| Formula | System | Functional | Bader charge of Pb [e] | μ_Pb (Hirshfeld) [μB] | Total magnetic moment [μB] | Shortest Pb-S distance [Å] |
|---|---|---|---|---|---|---|
| Pb adatom on free-standing 1L 1H-WS2 with one top-face S atom exchanged for O | where it lands from below | r2SCAN+rVV10 | 0.26 | 1.45 | 2 | 2.67 |